Compound & Case & Functional & Remark & Result \\
\hline
vitreous GeSe$_{2}$ & reaction Ge-Se + HCl → Ge-Cl + H-Se of one molecule with one Ge-Se bond, single site chosen for a low-energy product: bond length 2.4 Å, Ge under attack with 4 Se neighbors, departing Se with 2 Ge neighbors and a bond angle of 79° & PBE0-D3(BJ) on r2SCAN+rVV10 geometries & a learned potential made the glass; the highest of 3 saddles & calculated E$_{g}$ (Γ point, TS) 2.28 eV \\
vitreous GeO$_{2}$ & reaction Ge-O + HCl → Ge-Cl + H-O of one molecule with one Ge-O bond, a single typical 1.74 Å bond between the attacked Ge (bound to 4 O) and the leaving O (bound to 2 Ge, bond angle 126°) & PBE0-D3(BJ) on r2SCAN+rVV10 geometries & a learned potential made the glass & calculated zone-centre energy gap of the cell prior to the molecule's arrival 5.89 eV; calculated zone-center band gap of the supercell with the intact molecule next to the reaction site 5.48 eV \\
amorphous ZrSiO4 & reaction Si-O + H2 → Si-H + H-O of one molecule with one Si-O bond, at one 1.67 Å bond picked as typical, with the attacked Si bonded to 4 O, and the leaving O to 1 Si and 2 Zr at angles of 126° and 129° to the bond & r2SCAN+rVV10 & a learned potential made the glass & calculated zone-centre energy gap of the cell prior to the molecule's arrival 4.34 eV; calculated zone-center band gap of the supercell with the intact molecule next to the reaction site 4.38 eV; calculated E$_{g}$ (Γ point, TS) 4.26 eV; calculated product-state energy gap of the cell at the Gamma point 4.21 eV \\
vitreous MgSiO$_{3}$ & reaction Si-O + HBr → Si-Br + H-O of one molecule with one Si-O bond, for a representative 1.62 Å bond between the Si under attack (bound to 4 O) and the leaving-group O (bound to 1 Si and 2 Mg, at 100° and 141° to the bond) & PBE0-D3(BJ) on r2SCAN+rVV10 geometries & a learned potential made the glass; the molecule falls apart with no barrier; the attacked bond doesn't fully break & calculated product-state energy gap of the cell at the Gamma point 5.86 eV \\
vitreous GeSe & reaction Ge-Ge + NH3 → Ge-NH2 + H-Ge of one molecule with one Ge-Ge bond, d(Ge–Ge) = 2.6 Å for a single typical bond, attacked Ge: 3 Se, 1 Ge, leaving Ge: 2 Se, 1 Ge, at 94/103° to the bond & PBE0-D3(BJ) on r2SCAN+rVV10 geometries & a learned potential made the glass & calculated zone-centre energy gap of the cell prior to the molecule's arrival 1.92 eV; calculated zone-center band gap of the supercell with the intact molecule next to the reaction site 1.96 eV \\
vitreous Al$_{2}$SiO$_{5}$ & reaction Al-O + H2 → Al-H + H-O of one molecule with one Al-O bond, at a typical 1.76 Å bond making Al–O–Al angles of 114° and 128°, target Al bonded to 4 O, leaving O to 3 Al & PBE0-D3(BJ) on r2SCAN+rVV10 geometries & a learned potential made the glass; the attacked bond doesn't fully break & calculated product-state energy gap of the cell at the Gamma point 6.27 eV \\
vitreous Zn$_{2}$SiO$_{4}$ & reaction Si-O + H2 → Si-H + H-O of one molecule with one Si-O bond, at one 1.62 Å bond between the attacked Si (bonded to 4 O) and the leaving O (bonded to 1 Si and 2 Zn, at 120° and 141° to the bond), selected for its low transition state & PBE0-D3(BJ) on r2SCAN+rVV10 geometries & a learned potential made the glass; reducing the cations instead may be far more favourable; the attacked bond doesn't fully break & calculated E$_{g}$ (Γ point, TS) 3.53 eV; calculated product-state energy gap of the cell at the Gamma point 4.84 eV \\
FSG dielectric (SiOF) with [F] = 7 at.% (Si$_{36}$F$_{8}$O$_{68}$) & reaction Si-O + H2S → Si-SH + H-O of one molecule with one Si-O bond, breaking one 1.63 Å bond, chosen for its low saddle-point energy, between an attacked Si with 4 O ligands and a leaving O linking 2 Si at an angle of 132° & r2SCAN+rVV10 & the glass is a bond-switching model & calculated zone-centre energy gap of the cell prior to the molecule's arrival 6.45 eV; calculated zone-center band gap of the supercell with the intact molecule next to the reaction site 4.40 eV; calculated product-state energy gap of the cell at the Gamma point 5.00 eV \\
vitreous GeS$_{2}$ & reaction S-S + HBr → S-Br + H-S of one molecule with one S-S bond, at one 2.06 Å bond picked for a low transition state, with the attacked S bonded to 1 S and 1 Ge, and the leaving S to 2 S at an angle of 107° to the bond & PBE0-D3(BJ) on r2SCAN+rVV10 geometries & a learned potential made the glass & calculated zone-centre energy gap of the cell prior to the molecule's arrival 3.29 eV; calculated zone-center band gap of the supercell with the intact molecule next to the reaction site 3.23 eV; calculated product-state energy gap of the cell at the Gamma point 3.28 eV \\
amorphous SiOCN network in which 11% of the atoms are hydrogen (simulation cell Si$_{40}$O$_{40}$N$_{18}$C$_{10}$H$_{14}$) & reaction Si-O + H2S → Si-SH + H-O of one molecule with one Si-O bond, breaking one 1.63 Å bond, chosen for its low saddle-point energy, between an attacked Si with 4 O ligands and a leaving O linking 2 Si at an angle of 156° & PBE0-D3(BJ) on r2SCAN+rVV10 geometries & the glass is a bond-switching model & calculated zone-centre energy gap of the cell prior to the molecule's arrival 6.46 eV; calculated zone-center band gap of the supercell with the intact molecule next to the reaction site 6.30 eV; calculated E$_{g}$ (Γ point, TS) 6.35 eV; calculated product-state energy gap of the cell at the Gamma point 6.29 eV \\
amorphous SiOₓ with x = 1.5 (modelled as Si44O66) & reaction Si-O + H2 → Si-H + H-O of one molecule with one Si-O bond, at one 1.6 Å bond picked as typical, with the attacked Si bonded to 4 O, and the leaving O to 2 Si at an angle of 156° to the bond & PBE0-D3(BJ) on r2SCAN+rVV10 geometries & the glass is a bond-switching model; the attacked bond doesn't fully break & calculated product-state energy gap of the cell at the Gamma point 4.55 eV \\
amorphous Nb2O5 & reaction Nb-O + CH3OH → Nb-OCH3 + H-O of one molecule with one Nb-O bond, at one 3.39 Å bond picked for a low transition state, with the attacked Nb bonded to 5 O, and the leaving O to 2 Nb at angles of 113° and 134° to the bond & PBE0-D3(BJ) on r2SCAN+rVV10 geometries & a learned potential made the glass & calculated zone-centre energy gap of the cell prior to the molecule's arrival 5.04 eV; calculated zone-center band gap of the supercell with the intact molecule next to the reaction site 4.94 eV \\
vitreous La$_{2}$O$_{3}$ & reaction La-O + HCl → La-Cl + H-O of one molecule with one La-O bond, at one 2.82 Å bond picked as typical, with the attacked La bonded to 6 O, and the leaving O to 5 La at angles of 81°, 85°, 93° and 175° to the bond & PBE0-D3(BJ) on r2SCAN+rVV10 geometries & a learned potential made the glass & calculated zone-centre energy gap of the cell prior to the molecule's arrival 5.51 eV \\
vitreous HfAl$_{2}$O$_{5}$ & reaction Al-O + H2 → Al-H + H-O of one molecule with one Al-O bond, breaking one 1.66 Å bond, chosen for its low saddle-point energy, between an attacked Al with 4 O ligands and a leaving O linking 2 Al at an angle of 139° & PBE0-D3(BJ) on r2SCAN+rVV10 geometries & a learned potential made the glass; the attacked bond doesn't fully break & calculated E$_{g}$ (Γ point, TS) 5.55 eV; calculated product-state energy gap of the cell at the Gamma point 5.81 eV \\
vitreous La$_{2}$Si$_{2}$O$_{7}$ & reaction Si-O + CH3OH → Si-OCH3 + H-O of one molecule with one Si-O bond, for a representative 1.64 Å bond between the Si under attack (bound to 4 O) and the leaving-group O (bound to 1 Si and 2 La, at 86° and 165° to the bond) & r2SCAN+rVV10 & a learned potential made the glass; the molecule splits at another bond first & calculated product-state energy gap of the cell at the Gamma point 4.50 eV \\
amorphous Si-O-C network in which 9% of the atoms are C and none are H (model stoichiometry Si$_{42}$C$_{10}$O$_{64}$) & reaction Si-O + CH3OH → Si-OCH3 + H-O of one molecule with one Si-O bond, for a single site chosen for its low-energy product, bond length 1.68 Å, the Si under attack bound to 3 O and 1 C and the departing O to 2 Si at 125° to that bond & r2SCAN+rVV10 & the glass is a bond-switching model & calculated zone-centre energy gap of the cell prior to the molecule's arrival 5.45 eV; calculated zone-center band gap of the supercell with the intact molecule next to the reaction site 5.54 eV; calculated E$_{g}$ (Γ point, TS) 5.55 eV; calculated product-state energy gap of the cell at the Gamma point 5.69 eV \\
amorphous ZrO2 & reaction Zr-O + CH3OH → Zr-OCH3 + H-O of one molecule with one Zr-O bond, at one 2.38 Å bond picked as typical, with the attacked Zr bonded to 6 O, and the leaving O to 4 Zr at angles of 86°, 92° and 92° to the bond & r2SCAN+rVV10 & a learned potential made the glass & calculated zone-centre energy gap of the cell prior to the molecule's arrival 4.07 eV \\
silicon-rich hydrogenated amorphous silicon nitride (SiN:H) with 13% H (modelled as Si52N56H16) & reaction Si-Si + NH3 → Si-NH2 + H-Si of one molecule with one Si-Si bond, at one 2.36 Å bond picked as typical, with the attacked Si bonded to 1 H, 2 N and 1 Si, and the leaving Si to 3 N and 1 Si at angles of 104°, 107° and 116° to the bond & r2SCAN+rVV10 & the glass is a bond-switching model & calculated zone-centre energy gap of the cell prior to the molecule's arrival 2.65 eV; calculated zone-center band gap of the supercell with the intact molecule next to the reaction site 2.59 eV; calculated E$_{g}$ (Γ point, TS) 2.11 eV; calculated product-state energy gap of the cell at the Gamma point 2.64 eV \\
glassy phosphosilicate network of composition Si$_{32}$P$_{4}$O$_{74}$ with 0.125 P atoms per Si & reaction P-O + HBr → P-Br + H-O of one molecule with one P-O bond, single representative site, bond length 1.56 Å, bond angle 127° at the leaving O, nearest neighbors 4 O for the attacked P and 1 P and 1 Si for the leaving O & PBE0-D3(BJ) on r2SCAN+rVV10 geometries & the glass is a bond-switching model & calculated zone-centre energy gap of the cell prior to the molecule's arrival 7.93 eV; calculated zone-center band gap of the supercell with the intact molecule next to the reaction site 6.91 eV; calculated product-state energy gap of the cell at the Gamma point 7.30 eV \\
vitreous Ga$_{2}$O$_{3}$ & reaction Ga-O + HF → Ga-F + H-O of one molecule with one Ga-O bond, at a typical 2.01 Å bond making Ga–O–Ga angles of 107° and 131°, target Ga bonded to 6 O, leaving O to 3 Ga & PBE0-D3(BJ) on r2SCAN+rVV10 geometries & a learned potential made the glass & calculated zone-centre energy gap of the cell prior to the molecule's arrival 4.38 eV \\
vitreous CaMgSi$_{2}$O$_{6}$ & reaction Mg-O + HF → Mg-F + H-O of one molecule with one Mg-O bond, at one 2 Å bond picked for a low transition state, with the attacked Mg bonded to 5 O, and the leaving O to 1 Si, 2 Mg and 1 Ca at angles of 93°, 113° and 118° to the bond & PBE0-D3(BJ) on r2SCAN+rVV10 geometries & a learned potential made the glass; the molecule splits at another bond first; the attacked bond doesn't fully break & calculated product-state energy gap of the cell at the Gamma point 6.59 eV \\
Si$_{30}$C$_{10}$O$_{55}$H$_{30}$ supercell representing OSG (SiCOH) with 1 terminal methyl per 3 Si & reaction Si-O + CH3OH → Si-OCH3 + H-O of one molecule with one Si-O bond, a single typical 1.62 Å bond between the attacked Si (bound to 4 O) and the leaving O (bound to 2 Si, bond angle 136°) & PBE0-D3(BJ) on r2SCAN+rVV10 geometries & the glass is a bond-switching model & calculated zone-centre energy gap of the cell prior to the molecule's arrival 8.00 eV; calculated zone-center band gap of the supercell with the intact molecule next to the reaction site 7.28 eV; calculated product-state energy gap of the cell at the Gamma point 7.89 eV \\
amorphous As2Se3 & reaction As-As + H2 → As-H + H-As of one molecule with one As-As bond, at one 2.54 Å bond picked for a low transition state, with the attacked As bonded to 2 Se and 1 As, and the leaving As to 2 Se and 1 As at angles of 84° and 99° to the bond & PBE0-D3(BJ) on r2SCAN+rVV10 geometries & a learned potential made the glass; the gap nearly closes, so one determinant may be unreliable & calculated E$_{g}$ (Γ point, TS) 0.87 eV \\
vitreous Hf$_{2}$Si$_{2}$O$_{5}$N$_{2}$ & reaction Hf-N + HCl → Hf-Cl + H-N of one molecule with one Hf-N bond, at one 2.17 Å bond picked as typical, with the attacked Hf bonded to 3 N and 5 O, and the leaving N to 1 Si and 3 Hf at angles of 90°, 109° and 125° to the bond & PBE0-D3(BJ) on r2SCAN+rVV10 geometries & a learned potential made the glass & calculated zone-centre energy gap of the cell prior to the molecule's arrival 4.96 eV \\
amorphous ZnSnO3 & reaction Zn-O + HF → Zn-F + H-O of one molecule with one Zn-O bond, at one 1.93 Å bond picked as typical, with the attacked Zn bonded to 4 O, and the leaving O to 3 Zn and 1 Sn at angles of 110°, 119° and 126° to the bond & r2SCAN+rVV10 & a learned potential made the glass & calculated zone-centre energy gap of the cell prior to the molecule's arrival 1.24 eV \\
amorphous SiBCN with 8% H (modelled as Si28B24N54C8H10) & reaction Si-N + CH3OH → Si-OCH3 + H-N of one molecule with one Si-N bond, at one 1.75 Å bond picked as typical, with the attacked Si bonded to 4 N, and the leaving N to 3 Si at angles of 99° and 125° to the bond & r2SCAN+rVV10 & the glass is a bond-switching model; this glass's gap and easiest reactions may be those of defects; the attacked bond doesn't fully break & calculated E$_{g}$ (Γ point, TS) 2.18 eV; calculated product-state energy gap of the cell at the Gamma point 2.19 eV \\
amorphous SiO2 with one OH group to six Si (modelled as Si36O75H6) & reaction Si-OH + CH3OH → Si-OCH3 + H2O of one molecule with one Si-OH bond, at one 1.61 Å bond picked for a low transition state, with the attacked Si bonded to 4 O, and the leaving O to 1 H and 1 Si at an angle of 120° to the bond & PBE0-D3(BJ) on r2SCAN+rVV10 geometries & the glass is a bond-switching model & calculated zone-centre energy gap of the cell prior to the molecule's arrival 8.18 eV; calculated zone-center band gap of the supercell with the intact molecule next to the reaction site 7.23 eV; calculated E$_{g}$ (Γ point, TS) 7.99 eV; calculated product-state energy gap of the cell at the Gamma point 7.41 eV \\
vitreous Si$_{2}$N$_{2}$O & reaction Si-N + CH3OH → Si-OCH3 + H-N of one molecule with one Si-N bond, one representative 1.75 Å bond, attacked Si coordinated by 1 O and 3 N, leaving N by 3 Si at 87° and 134° to that bond & PBE0-D3(BJ) on r2SCAN+rVV10 geometries & a learned potential made the glass & calculated zone-centre energy gap of the cell prior to the molecule's arrival 5.91 eV; calculated zone-center band gap of the supercell with the intact molecule next to the reaction site 5.97 eV \\
amorphous SiCN:H with a hydrogen content of 21 at.% (simulation cell Si$_{46}$N$_{32}$C$_{26}$H$_{28}$) & reaction Si-N + H2 → Si-H + H-N of one molecule with one Si-N bond, at one 1.84 Å bond picked for a low product, with the attacked Si bonded to 1 N and 3 C, and the leaving N to 3 Si at angles of 84° and 132° to the bond & PBE0-D3(BJ) on r2SCAN+rVV10 geometries & the glass is a bond-switching model; this glass's gap and easiest reactions may be those of defects & calculated zone-centre energy gap of the cell prior to the molecule's arrival 4.65 eV; calculated zone-center band gap of the supercell with the intact molecule next to the reaction site 4.63 eV; calculated E$_{g}$ (Γ point, TS) 4.67 eV; calculated product-state energy gap of the cell at the Gamma point 4.74 eV \\
vitreous HfSiO$_{4}$ & reaction Hf-O + H2S → Hf-SH + H-O of one molecule with one Hf-O bond, single site chosen for a low-energy product: bond length 1.97 Å, Hf under attack with 6 O neighbors, departing O with 2 Hf neighbors and a bond angle of 107° & PBE0-D3(BJ) on r2SCAN+rVV10 geometries & a learned potential made the glass; the attacked bond doesn't fully break & calculated E$_{g}$ (Γ point, TS) 6.13 eV; calculated product-state energy gap of the cell at the Gamma point 6.01 eV \\
vitreous InGaZnO$_{4}$ & reaction In-O + HCl → In-Cl + H-O of one molecule with one In-O bond, one bond, 2.09 Å, low-TS and low-product site, attacked In: 5 O, leaving O: 1 Zn, 2 In, at 93° and 132° to the bond & PBE0-D3(BJ) on r2SCAN+rVV10 geometries & a learned potential made the glass & calculated zone-centre energy gap of the cell prior to the molecule's arrival 3.42 eV \\
vitreous Y$_{2}$Si$_{2}$O$_{7}$ & reaction Si-O + NH3 → Si-NH2 + H-O of one molecule with one Si-O bond, at one 1.61 Å bond between the attacked Si (bonded to 4 O) and the leaving O (bonded to 1 Si and 2 Y, at 88° and 141° to the bond), selected for its low transition state & PBE0-D3(BJ) on r2SCAN+rVV10 geometries & a learned potential made the glass; the highest of 2 saddles; the attacked bond doesn't fully break & calculated E$_{g}$ (Γ point, TS) 6.52 eV \\